Computed values

crystal & symmetry & case & functional & result \\
\hline
TaW$_3$Se$_6$Te$_2$ & Pm & - & PBE+D3(BJ) & calculated band gap 0.0 eV \\
Ba$_3$Mn$_2$O$_8$ (barium manganate(V)) & R$\bar{3}$m & uniaxial strain ε = +1.5% along [0001] & HSE & net magnetic moment 0.3 μB per atom \\